First-principles data

rhombohedral MgZnHfSnO6 (space group R3) | PBEsol | density 7.085 g/cm³ | mean distance to the nearest neighbour 2.014 Å | lattice constant a 5.250 Å | lattice constant c 14.22 Å | mean distance from Zn to its 3 nearest neighbours 1.998 Å | mean distance from Mg to its 3 nearest neighbours 2.029 Å
AgW (space group Pm-3m) | PBEsol | density 15.12 g/cm³ | mean distance to the nearest neighbour 2.751 Å | mean distance from W to its 8 nearest neighbours 2.751 Å | mean distance from Ag to its 8 nearest neighbours 2.751 Å
cubic InWO3 (space group Pm-3m) | PBEsol | density 9.258 g/cm³ | mean distance to the nearest neighbour 2.145 Å | lattice constant a 3.962 Å | mean distance from In to its 3 nearest neighbours 2.801 Å
orthorhombic SbNbO4 (space group Pmn21) | PBE+D3(BJ) | density 5.049 g/cm³ | mean distance to the nearest neighbour 1.917 Å | lattice constant a 3.940 Å | lattice constant b 7.490 Å | lattice constant c 6.211 Å | mean distance from Sb to its 4 nearest neighbours 2.127 Å [measured: SbNbO4 (stibiocolumbite, Pna21): density 5.68 g/cm³]
orthorhombic MoW2Re (space group Ama2) | PBEsol | density 17.40 g/cm³ | mean distance to the nearest neighbour 2.564 Å | lattice constant a 5.004 Å | lattice constant b 7.040 Å | lattice constant c 7.041 Å | mean distance from W to its 14 nearest neighbours 2.897 Å
D03 Ta3W (space group Fm-3m) | PBE | density 17.11 g/cm³ | mean distance to the nearest neighbour 2.840 Å | lattice constant a 6.558 Å | mean distance from Ta to its 8 nearest neighbours 2.840 Å | mean distance from W to its 8 nearest neighbours 2.840 Å
trigonal ZnHg3S2Te2 (space group P3m1) | PBEsol | density 7.258 g/cm³ | mean distance to the nearest neighbour 2.534 Å | lattice constant a 4.295 Å | lattice constant c 14.13 Å | mean distance from Zn to its 4 nearest neighbours 2.553 Å | mean distance from Hg to its 4 nearest neighbours 2.669 Å
Sc2TaNbO8 (space group Cm) | PBE | density 5.208 g/cm³ | mean distance to the nearest neighbour 1.957 Å | lattice constant a 16.00 Å | lattice constant b 3.728 Å | lattice constant c 5.258 Å | β of the conventional cell 90.02 °